formula, symmetry, system, method, remark, nominal tensile strain at the stress maximum [%]
Ni3Si, Pm-3m, "L12 structure, in tension along [100], other stresses relaxed", DFT (PBEsol), not checked against measurements; in r2SCAN an instability sets in before the peak, 30